{"formula": "missing oxygen atom with 2 added hydrogen atoms near the interface of o-Hf0.5Zr0.5O2(100) on a-Al2O3", "case": "0.0 Å into the amorphous Al2O3 from interface 1", "xc": "HISS", "remark": "one site in one model; shallow levels aren't counted; the passivant doesn't stay bonded at the defect; a nearby site is lower; a lower state of another sort isn't counted; its depth differs with its charge", "stable charge with the Fermi level at the VBM of orthorhombic Hf0.5Zr0.5O2 [e]": 4, "stable charge with the Fermi level at the CBM of orthorhombic Hf0.5Zr0.5O2 [e]": -2}